Computed values

formula & space group & method & reflectance at 450 nm [%] & reflectance at 550 nm [%] & reflectance at 633 nm [%] & reflectance at 650 nm [%] \\
\hline
Mg8Pd2Zn & #8 & r2SCAN & 75 & 77 & 76 & 75 \\
Sc8NSe4S3 & R-3m & r2SCAN & 22 & 32 & 49 & 51 \\
La2RhGa2 & #12 & r2SCAN & 47 & 48 & 57 & 58 \\
MgPd2Sb & #194 & r2SCAN & 43 & 50 & 50 & 49 \\
TiNbTe4 & #10 & r2SCAN+rVV10 & 33 & 34 & 31 & 32 \\
BaMgAg2 & #166 & r2SCAN & 53 & 66 & 70 & 70 \\
Ru4RhPt4 & I4/mmm & r2SCAN & 75 & 78 & 80 & 80 \\
Ba3ScTe2O9 & #164 & r2SCAN & 21 & 16 & 15 & 15 \\
Ni4Zn3Sn & #139 & r2SCAN & 35 & 46 & 57 & 58 \\
Pd6AgZn & #12 & r2SCAN & 57 & 63 & 65 & 65 \\
LaRh2Sn2 & #129 & r2SCAN & 45 & 49 & 47 & 47 \\
Ba2AcPaN4 & #10 & r2SCAN & 25 & 24 & 23 & 23 \\
Ta2V3Mo & #166 & r2SCAN & 64 & 60 & 62 & 62 \\
Ca3MgIn12 & #123 & r2SCAN & 83 & 85 & 85 & 85 \\
Mg5Ag2Ga & #55 & r2SCAN & 80 & 81 & 80 & 80 \\
Nb3Te4 & P63/m & r2SCAN+rVV10 & 39 & 41 & 47 & 48 \\